Simulation summary

* Ga-Zn-O in the amorphous phase (Ga:Zn at. ratio 5:1), Ga atom (with a share of the trapped electrons; neighbours O at 1.94, 1.96 and 1.99 Å; nearest metal Zn at 2.49 Å; 2.6 Å from the defect) at interstitial H (charge -1; as a hydroxyl; nearest metals Ga at 2.4 Å, Ga at 2.5 Å, Ga at 2.5 Å, Ga at 2.6 Å and Zn at 2.6 Å): r²SCAN (remark: not checked against measurements; a learned potential made the glass; metals trap two of the electrons; includes a lasting rearrangement of the glass; without the cell's charged background, about 0.2 eV higher per unit of positive charge; with the core hole its sign may differ) initial-state Ga 1s core-level shift (CLS) from the mean Ga binding energy in the defect-free film 0.09 eV, Ga 1s binding energy shift in the initial-state approximation, relative to the same atom without the defect 0.28 eV
* In-Ga-O in the amorphous phase (In:Ga at. ratio 1:2), Ga atom (bonded to 4 O; 3.92 Å from the defect) at interstitial H (charge -1; as H on metal; nearest metals In at 1.7 Å, In at 2.3 Å, Ga at 3.0 Å, In at 3.1 Å and Ga at 3.1 Å): r²SCAN (remark: not checked against measurements; a learned potential made the glass; usually not the lowest form at this charge; without the cell's charged background, about 0.2 eV higher per unit of positive charge; with the core hole its sign may differ) initial-state Ga 1s core-level shift (CLS) from the mean Ga binding energy in the defect-free film -0.11 eV, Ga 1s binding energy shift in the initial-state approximation, relative to the same atom without the defect -0.06 eV
* amorphous Ga2O3, Ga atom (bonded to 4 O; 3.97 Å from the defect) at interstitial H (charge -1; as a hydroxyl; nearest metals Ga at 2.4 Å, Ga at 2.6 Å, Ga at 3.0 Å, Ga at 3.4 Å and Ga at 3.4 Å): r²SCAN (remark: not checked against measurements; a learned potential made the glass; metals trap two of the electrons; includes a lasting rearrangement of the glass; without the cell's charged background, about 0.2 eV higher per unit of positive charge; with the core hole its sign may differ) initial-state Ga 1s core-level shift (CLS) from the mean Ga binding energy in the defect-free film 0.47 eV, Ga 1s binding energy shift in the initial-state approximation, relative to the same atom without the defect 0.23 eV
* In-Ga-O in the amorphous phase (In:Ga at. ratio 1:5), Ga atom (bonded to 5 O; 2.70 Å from the defect) at interstitial H (charge +1; as a hydroxyl; nearest metals Ga at 2.3 Å, Ga at 2.5 Å, Ga at 2.5 Å, Ga at 2.7 Å and Ga at 3.2 Å): r²SCAN (remark: not checked against measurements; a learned potential made the glass; without the cell's charged background, about 0.2 eV higher per unit of positive charge; with the core hole its sign may differ) initial-state Ga 1s core-level shift (CLS) from the mean Ga binding energy in the defect-free film 0.01 eV, Ga 1s binding energy shift in the initial-state approximation, relative to the same atom without the defect 0.06 eV
* amorphous indium gallium zinc oxide with an atomic ratio of In:Ga:Zn = 1:4:1, Ga atom (bonded to 4 O; 3.92 Å from the defect) at an O vacancy holding one H (charge +1; as H on metal; the missing O was bonded to 2 Ga and 1 Zn; nearest metals Zn at 1.6 Å, Ga at 1.7 Å, Ga at 3.1 Å, Ga at 3.1 Å and Ga at 3.3 Å): r²SCAN (remark: not checked against measurements; a learned potential made the glass; without the cell's charged background, about 0.2 eV higher per unit of positive charge; with the core hole its sign may differ) initial-state Ga 1s core-level shift (CLS) from the mean Ga binding energy in the defect-free film -0.08 eV, Ga 1s binding energy shift in the initial-state approximation, relative to the same atom without the defect -0.43 eV
* amorphous In-Ga oxide (In:Ga = 1:1), Ga atom (bonded to 4 O; 3.95 Å from the defect) at an O vacancy holding one H (charge -1; as H on metal; the missing O was bonded to 3 In and 1 Ga; nearest metals In at 1.6 Å, Ga at 1.7 Å, In at 2.4 Å, In at 2.4 Å and Ga at 3.6 Å): r²SCAN (remark: not checked against measurements; a learned potential made the glass; metals trap two of the electrons, and in HSE06 such forms are almost never as stable as charge +1; without the cell's charged background, about 0.2 eV higher per unit of positive charge; with the core hole its sign may differ) initial-state Ga 1s core-level shift (CLS) from the mean Ga binding energy in the defect-free film 0.53 eV, Ga 1s binding energy shift in the initial-state approximation, relative to the same atom without the defect -0.06 eV
* In-Ga-O in the amorphous phase (In:Ga at. ratio 2:1), Ga atom (bonded to 4 O; 3.62 Å from the defect) at an O vacancy holding one H (charge +1; as H on metal; the missing O was bonded to 4 In; nearest metals In at 2.2 Å, In at 2.2 Å, In at 2.5 Å, In at 2.6 Å and Ga at 3.6 Å): r²SCAN (remark: not checked against measurements; a learned potential made the glass; without the cell's charged background, about 0.2 eV higher per unit of positive charge; with the core hole its sign may differ) initial-state Ga 1s core-level shift (CLS) from the mean Ga binding energy in the defect-free film 0.32 eV, Ga 1s binding energy shift in the initial-state approximation, relative to the same atom without the defect 0.10 eV
* amorphous indium gallium zinc oxide with an atomic ratio of In:Ga:Zn = 1:3:2, Ga atom (with a share of the trapped electrons; neighbours O at 1.87, 1.94 and 1.98 Å; nearest metal In at 2.69 Å; 2.42 Å from the defect) at interstitial H (charge -1; as a hydroxyl; nearest metals Ga at 2.4 Å, Ga at 2.7 Å, Ga at 2.7 Å, Zn at 2.7 Å and Zn at 2.7 Å): r²SCAN (remark: not checked against measurements; a learned potential made the glass; metals trap two of the electrons, and in HSE06 such forms are almost never as stable as charge +1; includes a lasting rearrangement of the glass; without the cell's charged background, about 0.2 eV higher per unit of positive charge; with the core hole its sign may differ) initial-state Ga 1s core-level shift (CLS) from the mean Ga binding energy in the defect-free film 0.36 eV, Ga 1s binding energy shift in the initial-state approximation, relative to the same atom without the defect 0.38 eV
* amorphous InGaZnO4 cooled from the melt at 3 K/ps, Ga atom (bonded to 4 O; 2.89 Å from the defect) at an O vacancy with one H 2.3 Å away (charge -1; as H on metal; the missing O was bonded to 2 In and 1 Ga; the metals nearest to the vacant site are Ga at 1.4 Å, In at 1.8 Å, In at 2.2 Å, Ga at 3.3 Å and Zn at 3.5 Å): r²SCAN (remark: not checked against measurements; a learned potential made the glass; metals trap two of the electrons, and in HSE06 such forms are almost never as stable as charge +1; without the cell's charged background, about 0.2 eV higher per unit of positive charge; with the core hole its sign may differ) initial-state Ga 1s core-level shift (CLS) from the mean Ga binding energy in the defect-free film 0.18 eV, Ga 1s binding energy shift in the initial-state approximation, relative to the same atom without the defect 0.03 eV
* amorphous Ga-Zn oxide (Ga:Zn = 2:1), Ga atom (bonded to 4 O; 2.99 Å from the defect) at an O vacancy holding one H (charge +1; as H on metal; the missing O was bonded to 2 Ga and 1 Zn; nearest metals Zn at 1.7 Å, Ga at 1.8 Å, Ga at 3.1 Å, Ga at 3.3 Å and Ga at 3.3 Å): r²SCAN (remark: not checked against measurements; a learned potential made the glass; without the cell's charged background, about 0.2 eV higher per unit of positive charge; with the core hole its sign may differ) initial-state Ga 1s core-level shift (CLS) from the mean Ga binding energy in the defect-free film -0.04 eV, Ga 1s binding energy shift in the initial-state approximation, relative to the same atom without the defect -0.19 eV
* amorphous indium gallium zinc oxide with an atomic ratio of In:Ga:Zn = 1:1:2, Ga atom (with a share of the trapped electrons; neighbours O at 1.91, 1.94 and 1.94 Å; nearest metal Ga at 2.44 Å; 1.54 Å from the defect) at an O vacancy holding one H (charge -1; as H on metal; the missing O was bonded to 2 Ga and 1 Zn; nearest metals Ga at 1.5 Å, Ga at 1.7 Å, Zn at 2.1 Å, Zn at 3.2 Å and Zn at 3.4 Å): r²SCAN (remark: not checked against measurements; a learned potential made the glass; metals trap two of the electrons, and in HSE06 such forms are almost never as stable as charge +1; without the cell's charged background, about 0.2 eV higher per unit of positive charge; with the core hole its sign may differ) initial-state Ga 1s core-level shift (CLS) from the mean Ga binding energy in the defect-free film 0.02 eV, Ga 1s binding energy shift in the initial-state approximation, relative to the same atom without the defect -0.02 eV
* amorphous indium gallium zinc oxide with an atomic ratio of In:Ga:Zn = 2:3:1, Ga atom (bonded to 4 O; to 5 O without the defect; 3.14 Å from the defect) at interstitial H (charge -1; as a hydroxyl; nearest metals In at 2.6 Å, Ga at 2.6 Å, In at 2.7 Å, Ga at 2.8 Å and In at 2.8 Å): r²SCAN (remark: not checked against measurements; a learned potential made the glass; metals trap two of the electrons, and in HSE06 such forms are almost never as stable as charge +1; includes a lasting rearrangement of the glass; without the cell's charged background, about 0.2 eV higher per unit of positive charge; with the core hole its sign may differ) initial-state Ga 1s core-level shift (CLS) from the mean Ga binding energy in the defect-free film 0.05 eV, Ga 1s binding energy shift in the initial-state approximation, relative to the same atom without the defect -0.24 eV